Calculated properties

Task: estimate the PET-OMat-S+D3(BJ) (machine-learned potential) result for Ba2MnH7 (barium manganese hydride) in Cm, #8.
Answer: volume per atom 12.9 Å³ per atom